First-principles data

formula & space group & system & method & remark & specific surface energy [J m⁻²] & observed \\
\hline
TiAsTe(100) & Immm & thickness t = 3.5 Å & PET-OMAD-S (machine-learned potential) & - & 0.85 & - \\
wurtzite MgTe & P63mc & (10-10) surface, 8.0 Å film & PET-MAD-S 1.6 (machine-learned potential) & - & 0.33 & - \\
Ti3CN2 & P-3m1 & (10-10) surface, 7.9 Å film & DFT (PBE) & - & 2.94 & - \\
VMnB2 & Amm2 & (010) surface, 6.0 Å film & DFT (PBEsol) & - & 4.20 & - \\
NiAs-type vanadium monophosphide(10-10) & - & thickness t = 13.6 Å & DFT (PBE) & - & 1.61 & - \\
AuCuSn8 & C222 & (010) surface, 5.8 Å film & DFT (PBEsol) & - & 0.40 & - \\
CsPbBr3 & I4/mcm & (100) surface, 4.2 Å film & DFT-LDA & doubtful: it includes the strain energy of another functional's geometry & 0.26 & - \\
zinc-blende CdSe & F-43m & (110) surface, 17.2 Å film & PET-OMat-S (machine-learned potential) & - & 0.26 & - \\
WTiO4 (tungsten titanium oxide) & Cmmm & (010) face, thickness t = 10.3 Å & r2SCAN meta-GGA & - & 1.02 & - \\
potassium aluminium molybdate (KAlMo2O8) & P-3m1 & (10-10) face, thickness t = 9.7 Å & DFT (PBE) & doubtful: the cell isn't fully relaxed & 1.91 & - \\
α-molybdenum digermanide(001) & - & thickness t = 4.3 Å & DFT (PBE) & doubtful: it includes the strain energy of another functional's geometry & 2.15 & - \\
K & Im-3m & (001) surface, 13.0 Å film & r2SCAN meta-GGA & doubtful: it includes the strain energy of another functional's geometry & 0.12 & K (Im-3m): mean surface energy = 0.12 J/m² \\